crystal	symmetry	case	theory	result
Ta2AgYTe6	P-1	-	r2SCAN+rVV10	density 7.77 g/cm³; energy above competing phases 50 meV/atom; cohesive energy 4.56 eV/atom; states at Fermi level 0.40 per eV per atom
HgY2S4	I-4m2	(101) surface plane	r2SCAN+rVV10	surface energy 0.82 J/m²
AuCuFe2P2	P2_1/m	-	r2SCAN+rVV10	density 9.32 g/cm³; energy above competing phases 182 meV/atom; cohesive energy 4.30 eV/atom; states at Fermi level 0.38 per eV per atom
NbLa3S5	C2/m	-	r2SCAN+rVV10	volume 23.8 Å³ per atom
ZnGe(NH3)2(S4)S2	I212121	-	HSE06	formation energy -0.39 eV per atom
MnTa7Ti4	P4/mmm	-	r2SCAN	magnetic moment 0.00 μB per atom
FeGeTe3	Cmc2_1	-	r2SCAN+rVV10	density 6.31 g/cm³; energy above competing phases 76 meV/atom; cohesive energy 3.31 eV/atom; states at Fermi level 0.31 per eV per atom
silicon ditelluride (SiTe2)	Ibam	-	HSE06	theoretical least direct gap 0.66 eV; theoretical band gap with spin-orbit coupling 0.24 eV
W2Ge	Pmma	-	r2SCAN	density 13.22 g/cm³; energy above competing phases 97 meV/atom; cohesive energy 6.51 eV/atom; states at Fermi level 0.33 per eV per atom
CrMn2Te3	Ibam	(021) surface plane	r2SCAN	surface energy 0.29 J/m²
Ga4Fe2Mo	I4/mmm	-	r2SCAN	lead of the best altermagnetic order over the best other -25.0 meV per magnetic atom
PdMgTe	P-43m	-	HSE06	theoretical band gap 0.00 eV